Computed values

H⁺ dissociation from aqueous [CuF3(H2O)]⁻ to form [CuF3(OH)]²⁻ / LC-ωPBE-D3(BJ)/SMD//B3LYP-D4 with no outer waters and a literature proton hydration energy (remark: the same calculation in ωB97M-V/SMD missed its lab check; the method's mean absolute error on like measurements is 4.1 log units) / pKa at 25 °C: 14.9
formation of the [TaOCl(OH)3(H2O)]⁻ anion by H⁺ release from aqueous [TaCl(OH)4(H2O)] / ωB97M-V/C-PCM//B3LYP-D4 with no outer waters and a literature proton hydration energy (remark: the same calculation in ωB97M-V/SMD missed its lab check) / pKa at 25 °C: 3.0
H⁺ dissociation from aqueous [TeOF4(OH)]⁻ to form [TeO2F4]²⁻ / r2SCAN-D4/SMD//B3LYP-D4 with 12 explicit outer waters (remark: the same calculation in ωB97M-V/SMD missed its lab check; the method's mean absolute error on like measurements is 2.6 log units) / pKa at 25 °C: 4.6
formation of the [Ge(C2H4NO2)(OH)4]⁻ anion by H⁺ release from aqueous [Ge(C2H4NO2)(OH)3(H2O)], ligand, in any protonation state: glycinate / ωB97M-V/SMD//B3LYP-D4 with 12 explicit outer waters (remark: this method missed its lab check; the method's mean absolute error on like measurements is 1.6 log units) / pKa at 25 °C: 4.0 / standard Gibbs energy of reaction at 25 °C: 22.7 kJ/mol
reaction [TiO(C2H2O4)(H2O)4]²⁺ ⇌ [Ti(C2O4)(OH)(H2O)3]⁺ + H2O + H⁺ in aqueous solution, ligand, in any protonation state: oxalate / PBE0-D3(BJ)/SMD//B3LYP-D4 with no outer waters and a literature proton hydration energy (remark: the same calculation in ωB97M-V/SMD missed its lab check; the method's mean absolute error on like measurements is 4.1 log units) / pKa at 25 °C: -11.3
acid dissociation [InF3(H2O)4] ⇌ [InF3(OH)(H2O)2]⁻ + H2O + H⁺ in aqueous solution / r2SCAN-D4/SMD//B3LYP-D4 with no outer waters and a literature proton hydration energy (remark: the same calculation in ωB97M-V/SMD missed its lab check; the method's mean absolute error on like measurements is 4.0 log units) / pKa at 25 °C: 5.0
formation of the [WO(OH)4(H2O)]⁻ anion by H⁺ release from aqueous [WO(OH)3(H2O)2] / ωB97M-V/SMD//B3LYP-D4 with no outer waters and a literature proton hydration energy (remark: this method missed its lab check; the method's mean absolute error on like measurements is 4.1 log units) / pKa at 25 °C: 1.9 / standard Gibbs energy of reaction at 25 °C: 11.1 kJ/mol
the aqueous equilibrium [Ce(OH)(H2O)7]³⁺ ⇌ [CeO(H2O)6]²⁺ + H2O + H⁺ / r2SCAN-D4/SMD//B3LYP-D4 with no outer waters and a literature proton hydration energy (remark: the same calculation in ωB97M-V/SMD missed its lab check; the method's mean absolute error on like measurements is 4.0 log units) / pKa at 25 °C: -1.5
H⁺ release from C3H7NO2 forming C3H6NO2⁻ in aqueous medium, ligand, in any protonation state: β-alaninate / ωB97M-V/SMD//B3LYP-D4 with 12 explicit outer waters (remark: the method's mean absolute error on like measurements is 1.1 log units) / pKa at 25 °C: 9.6 / standard Gibbs energy of reaction at 25 °C: 54.7 kJ/mol
the aqueous equilibrium [Si(C2H3O2)(OH)3] + H2O ⇌ [Si(C2H3O2)(OH)4]⁻ + H⁺, ligand, in any protonation state: acetate / LC-ωPBE-D3(BJ)/SMD//B3LYP-D4 with no outer waters and a literature proton hydration energy (remark: the same calculation in ωB97M-V/SMD missed its lab check; the method's mean absolute error on like measurements is 4.1 log units) / pKa at 25 °C: 10.7
dissociation of protonated C2H7NO in water (C2H8NO⁺ ⇌ C2H7NO + H⁺), ligand, in any protonation state: ethanolamine / r2SCAN-D4/SMD//B3LYP-D4 with no outer waters and a literature proton hydration energy (remark: the same calculation in ωB97M-V/SMD missed its lab check; the method's mean absolute error on like measurements is 3.4 log units) / pKa at 25 °C: 9.3
formation of the [PdCl2(OH)(H2O)]⁻ anion by H⁺ release from aqueous [PdCl2(H2O)2] / LC-ωPBE-D3(BJ)/SMD//B3LYP-D4 with no outer waters and a literature proton hydration energy (remark: the same calculation in ωB97M-V/SMD missed its lab check; the method's mean absolute error on like measurements is 4.1 log units) / pKa at 25 °C: 7.8
ionization equilibrium [Cu(C2H3O2)(H2O)5]⁺ ⇌ H⁺ + [Cu(C2H3O2)(OH)(H2O)3] + H2O in aqueous media, ligand, in any protonation state: acetate / PBE0-D3(BJ)/SMD//B3LYP-D4 with no outer waters and a literature proton hydration energy (remark: the same calculation in ωB97M-V/SMD missed its lab check; the method's mean absolute error on like measurements is 4.1 log units) / pKa at 25 °C: 7.7
the aqueous equilibrium [HfF2(OH)2(H2O)2] ⇌ [HfF2(OH)3(H2O)]⁻ + H⁺ / r2SCAN-D4/SMD//B3LYP-D4 with no outer waters and a literature proton hydration energy (remark: the same calculation in ωB97M-V/SMD missed its lab check; the method's mean absolute error on like measurements is 4.0 log units) / pKa at 25 °C: 8.0
the aqueous equilibrium [Co(H2PO4)(H2O)5]⁺ ⇌ [Co(HPO4)(H2O)5] + H⁺, ligand, in any protonation state: phosphate / r2SCAN-D4/SMD//B3LYP-D4 with 12 explicit outer waters (remark: the same calculation in ωB97M-V/SMD missed its lab check; the method's mean absolute error on like measurements is 2.6 log units) / pKa at 25 °C: 1.7
aqueous deprotonation reaction [Co(C2H4NO2)(H2O)4]⁺ → [Co(C2H4NO2)(OH)(H2O)3] + H⁺, ligand, in any protonation state: glycinate / ωB97M-V/C-PCM//B3LYP-D4 with no outer waters and a literature proton hydration energy (remark: the same calculation in ωB97M-V/SMD missed its lab check) / pKa at 25 °C: 10.5